| formula | case | method | remark | quadrupole coupling C_Q of ¹⁷O [MHz] | field-gradient asymmetry η |
|---|---|---|---|---|---|
| InGaZnO4 in the amorphous phase | O atom (neighbours Zn at 2.07 Å (which has 4 O), In at 2.20 Å (5 O), In at 2.29 Å (5 O), In at 2.36 Å (5 O); 2.4 Å from the defect) at an O vacancy holding one H (charge -1; as H on metal; the missing O was bonded to 3 In; nearest metals In at 1.9 Å, In at 2.0 Å, In at 2.2 Å, Zn at 3.0 Å and In at 3.1 Å) | r2SCAN | such values missed their lab check; a learned potential made the glass; it may ionize in a larger cell; metals trap two of the electrons, and in HSE06 such forms are almost never as stable as charge +1 | 4.65 | 0.53 |